Computed values

[r2SCAN+rVV10] Cs6Ta5Nb(O2)F34 in P1: net moment = 0.0 μB/atom
[r2SCAN] C4 Hg4 Zr5 in P-3m1, No. 164: density = 9.72 g/cm³, energy above competing phases = 15 meV/atom, cohesive energy = 5.35 eV/atom, states at Fermi level = 0.36 per eV per atom